DFT-LDA run on Cs₂SrSn₂S₄ [C2/m] (remark: without LO-TO splitting) finished: top zone-centre optical mode = 295 cm^-1
MACE-MPA-0 (machine-learned potential) run on AgCuAl [P2₁/m] (remark: without LO-TO splitting) finished: top zone-centre optical mode = 275 cm^-1
MACE-MPA-0 (machine-learned potential) run on LiAgSO4 [I-4] (remark: without LO-TO splitting) finished: top zone-centre optical mode = 1010 cm^-1
MACE-MPA-0 (machine-learned potential) run on Ti2TaNbC4 [P4mm] (remark: without LO-TO splitting) finished: top zone-centre optical mode = 645 cm^-1
MACE-MPA-0 (machine-learned potential) run on TiCuSn₄ [P4/mcc] (remark: without LO-TO splitting) finished: top zone-centre optical mode = 254 cm^-1
DFT (PBEsol) run on Cu₂SiSe₃ [Imm2] (remark: without LO-TO splitting) finished: top zone-centre optical mode = 414 cm^-1
DFT (PBEsol) run on MgYRh [P-62m] (remark: without LO-TO splitting) finished: top zone-centre optical mode = 311 cm^-1
DFT (PBEsol) run on SrVCoP₂ [I4̄m2] (remark: without LO-TO splitting) finished: top zone-centre optical mode = 427 cm^-1